Computed values

r2SCAN run on Zr₅P₂S₄ (space group R3̄m), Se substitutional on P, site fraction 1/6 finished: near-Fermi-level density of states (DOS, window half-width ≈ 0.4 eV) = 0.347 states/eV per atom
LDA run on Ba₃CaIr₂O₉ (barium calcium iridium oxide) (space group P3̄m1) finished: near-Fermi-level density of states (DOS, window half-width ≈ 0.4 eV) = 0.590 states/eV per atom, spin polarization near the Fermi level = -1.10 %, maximum local spin moment = 0.510 μB